DFT results

When EuGdPd2P2 (P63/mmc) is calculated with r2SCAN meta-GGA, the calculated band gap is 0.00 eV. When Sc11W12SbO48 (P2/m) is calculated with r²SCAN+U (remark: the magnetic order is undecided), the net moment is 0.17 μB/atom. We ran HSE06 hybrid DFT on Mg4Al6O12Se (I-43m) and found that its calculated band gap is 5.04 eV. We ran r2SCAN meta-GGA on Li23CuNb8O32 (Cm) (gap: HSE06, wavelength: 589, thickness: 500) and found that its calculated Kane energy of the transition across the least direct gap is 0.01 eV. When BaSnP (210) (P4/nmm) is calculated with r2SCAN meta-GGA, the surface energy is 0.43 J/m2. When Ca2RuO4 (100) (P21/c) is calculated with RPBE, the adsorption energy of O by RPBE is 2.27 eV, the adsorption energy of Cl by RPBE is -1.35 eV and the adsorption energy of O less that of Cl by RPBE is 3.62 eV. We ran r2SCAN meta-GGA on YCu2O4 (C2/c) and found that its density is 6.13 g/cm³, its energy above competing phases is -47 meV/atom and its cohesive energy is 5.23 eV/atom. When the (130) surface of K2Hf3Se6 (C2/m) is calculated with r2SCAN meta-GGA, the work function is 3.19 eV. We ran r2SCAN meta-GGA on the (101) surface of HfTaSi (Fmmm) and found that its surface energy is 2.59 J/m2. When the (013) surface of Nd2S3 (Pnma) is calculated with HSE06, as a correction to r²SCAN+rVV10 (remark: about 1.7 eV more on a face of like energy; 4f levels left out), the ionisation energy by HSE06 is 5.17 eV and the electron affinity by HSE06 is 4.01 eV. When Y2Cr2O7 (Fd-3m) is calculated with r²SCAN+U (remark: without LO-TO splitting), the top optical phonon is 710 cm-1. When Nb2Te2S (P21/m) is calculated with r²SCAN+rVV10, the shear modulus is 40 GPa and the Young's modulus is 101 GPa. We ran the study of a defect (r²SCAN+rVV10, against HSE06's band edges) on Sb_Te in Cd2Zn2TeSe3 (C2) and found that its defect's formation energy in mid-gap, under the growth that favours it is 0.92 eV and its defect's formation energy in mid-gap on its cheapest site, under the growth that favours it is 0.92 eV. When SiC6P2H18Cl4 (P21/c) is calculated with r²SCAN+rVV10, the bulk modulus is 12 GPa. When Sc5TaC4 (C2) is calculated with r2SCAN meta-GGA, the calculated band gap is 0.00 eV. We ran r2SCAN meta-GGA on Ba24Sr11InO36 (Pm) and found that its calculated band gap is 0.75 eV.